crystal	space group	system	functional	remark	result
AgInTe2O8	C2/m	-	r²SCANh	-	volume 15.9 Å³ per atom
Zr2Ge	P4/nmm	-	r²SCAN+rVV10	-	formation energy -0.76 eV per atom
LiSr2CuO4	P4/mmm	-	HSEsol	-	calculated band gap 1.93 eV
InGa3PSb3	P3m1	-1% uniaxial strain along [0001]	PBEsol	-	calculated band gap 0.00 eV
MgCd2Se3	Cmc21	-2% biaxial strain in the (001) plane	PBEsol	-	energy relative to the unstrained cell 5.547 meV/atom; mean in-plane stress, positive in tension -1.633 GPa
Ti2Pt2GeSi	R3m	-	PBEsol	-	bulk modulus 173 GPa
BeCd2Zn5S8	R3m	-	MACE-MPA-0 (machine-learned potential)	-	lowest optical phonon at the zone centre (negative if imaginary) 25.95 cm⁻¹
Cd3MgO4	Pmmm	-	HSE06	-	volume 12.3 Å³ per atom
MgTl2SiS4	I-42m	-	HSE06	-	formation energy -0.85 eV per atom
Sn2TiSe4Te2	C2/m	-	HISS	-	density of states within about 0.2 eV of the Fermi level 0.246 states/eV per atom
Ca2PtPd	Fm-3m	-	PET-OMat-S (machine-learned potential)	-	formation energy -0.77 eV per atom
Mg2Mn2SiGe	Imma	-	r2SCAN	not the ground state	density 4.212 g/cm³; mean distance to the nearest neighbour 2.580 Å; lattice constant a 5.629 Å; lattice constant b 5.631 Å; lattice constant c 12.89 Å; mean distance from Si to its 4 nearest neighbours 2.483 Å
B5N4As	I-4m2	-	SevenNet-l3i5 (machine-learned potential)	doubtful: it relaxed to a cell whose proportions differ from the given one's by over 8%	elastic constant C44 124.7 GPa; Poisson's ratio (Hill average) 0.291; Vickers hardness (empirical estimate) 20.85 GPa; longitudinal speed of sound in a polycrystal 10.43 km/s; transverse speed of sound in a polycrystal 5.659 km/s; elastic Debye temperature 976.9 K
potassium azide	R-3m	-	G0W0+BSE	-	binding energy of the lowest direct exciton 4.085 eV; energy of the lowest bright exciton 6.372 eV; refractive index at 589 nm with excitons 1.539
Sr2OTe	P4/nmm	-	r2SCAN	without LO-TO splitting	highest zone-center phonon 396 cm⁻¹
LaAgCdSb2	P3m1	-	DD-r²SCANH	-	calculated band gap 0.67 eV